DFT results

With r²SCAN, we obtain for the point defect Sb_Se (5-fold site) in RbKFe2Se4 in C2 (1-in-16 replacement) a computed widest gap near the Fermi level of 0.394 eV and a computed gap between filled and empty levels of 0.362 eV.